Simulation summary

| compound | space group | system | functional | result |
|---|---|---|---|---|
| Ca3TeO4Br2 | Amm2 | - | r²SCAN | NN Te–O separation 1.98 Å; NN Ca–O separation 2.28 Å; NN Ca–Br separation 3.22 Å |
| rhombohedral AlSn4Sb5 | R3m | - | r2SCAN+rVV10 | effective mass of electrons 0.52 m_0 |
| triclinic C12H16Cl2N2O | P-1 | - | r2SCAN+rVV10 | principal component of the electric field gradient at the oxygen site -13.9 ×10²¹ V/m²; EFG asymmetry parameter η at the O site 0.81; magnitude of CQ(O) 8.59 MHz; position of the highest-frequency peak in the oxygen NQR spectrum 2.34 MHz |
| tetragonal YFeGa5 | P4/mmm | - | r²SCAN | NN Fe–Ga separation 2.48 Å; NN Y–Ga separation 2.99 Å |
| tetragonal LaPd4Pt2 | I4/mmm | - | r²SCAN | n(Pt 5d) per atom summed over filled states 9.0; occupied Pt 5d band centre relative to EF -3.02 eV |
| tetragonal TbNiSb2 | P4/nmm | - | r²SCAN | n(Tb 5d) per atom summed over filled states 2.3; occupied Tb 5d band centre relative to EF -2.84 eV; n(Ni 3d) per atom summed over filled states 9.0; occupied Ni 3d band centre relative to EF -1.82 eV; n(Sb 5s) per atom summed over filled states 1.6; occupied Sb 5s band centre relative to EF -9.76 eV |
| C14H10MnN6Ni | C2/m | - | r2SCAN+rVV10 | net magnetization 0.0 Bohr magnetons per atom |
| Ca3Zn3Al | Cmcm | - | r²SCAN | enthalpy of formation -0.3 eV/atom |
| orthorhombic TiRh | Cmmm | - | r²SCAN | principal component of the electric field gradient at the titanium site -0.97 ×10²¹ V/m²; EFG asymmetry parameter η at the Ti site 0.22; magnitude of CQ(Ti) 5.77 MHz; position of the highest-frequency peak in the titanium NQR spectrum 1.23 MHz; principal component of the electric field gradient at the rhodium site 2.09 ×10²¹ V/m²; EFG asymmetry parameter η at the Rh site 0.96 |
| LuTc2 Laves phase | - | - | r²SCAN | Tc–Tc nearest-neighbor distance 2.56 Å; NN Lu–Tc separation 3.10 Å |
| monoclinic NaAgZn2F6 | C2/c | - | r2SCAN shifted to the HSE06 gap | photon energy at which the direct absorption coefficient reaches 1 μm⁻¹ 5.11 eV; calculated offset of the absorption onset above the band gap 0.86 eV; photon energy at which the direct absorption coefficient reaches 10 μm⁻¹ 6.74 eV; direct absorption coefficient at 589 nm 0.00 per μm; η_max of an ideal 0.5 μm thick solar cell (direct transitions only) 0.0 % |
| tetragonal Ti2FeIr2CuGa2 | P-4m2 | - | r²SCAN | elastic constant C11 303 GPa; elastic constant C12 89.7 GPa; elastic constant C13 174 GPa; elastic constant C33 223 GPa; elastic constant C44 110 GPa; elastic constant C66 29.7 GPa |
| MnRhSnO6 | P42nm | - | r2SCAN+U shifted to the HSE06 gap | ordinary index no at 589 nm (E ⊥ c) 2.60; real part of the refractive index for E ∥ c at 589 nm 1.87 |
| SrCrF4 | I4/mcm | - | r2SCAN+U | Cr magnetic moment 3.07 μ_B |
| cubic CuMn4AlSe8 | F-43m | - | HSE06 | calculated single-spin-channel band gap 1.56 eV |
| orthorhombic AgSnTeSe4 | Imma | - | r2SCAN+rVV10 | mean interband ε″ (800–2500 nm) 8.4 |
| tetragonal IrCu2Zn | I-4m2 | - | r²SCAN | cell volume per atom 13 Å3/atom |
| tetragonal TmMgSn | I4/mmm | Sn-119 Mossbauer data | r²SCAN | Sn isomer shift relative to CaSnO3 or SnO2 1.81 mm/s; quadrupole splitting (QS) at the Sn site -0.54 mm/s; principal component of the electric field gradient at the tin site 6.48 ×10²¹ V/m²; EFG asymmetry parameter η at the Sn site 0.00 |
| rhombohedral Ba2IrCuGa6 | R-3m | - | r²SCAN | ε2 at 0.5 eV excluding the intraband (Drude) term 70; ε2 at 0.75 eV excluding the intraband (Drude) term 47; ε2 at 1 eV excluding the intraband (Drude) term 26; ε2 at 1.25 eV excluding the intraband (Drude) term 27; ε2 at 1.5 eV excluding the intraband (Drude) term 21; ε2 at 2 eV excluding the intraband (Drude) term 22 |
| MgPd3Au4 | C222 | - | r²SCAN | average Bader volume per Mg atom 5.5 Å^3; average Bader volume per Pd atom 16.8 Å^3; average Bader volume per Au atom 18.7 Å^3 |
| tetragonal Tl2CuCdBr6 | I4/m | - | HSE06 | calculated band-gap energy 1.7 eV |
| hexagonal LaAgSi | P63mc | - | r²SCAN | ε2 at 3 eV excluding the intraband (Drude) term 11; ε2 at 5 eV excluding the intraband (Drude) term 7.7 |
| tetragonal Pd3Pt2Au | P4/mmm | - | r²SCAN | elastic constant C11 298 GPa; elastic constant C12 134 GPa; elastic constant C13 180 GPa; elastic constant C33 237 GPa; elastic constant C44 75.1 GPa; elastic constant C66 31.4 GPa |
| trigonal Ba3Fe2HfO8 | P-3m1 | - | r2SCAN+U | average spin moment per Fe atom including induced moments 5 μ_B |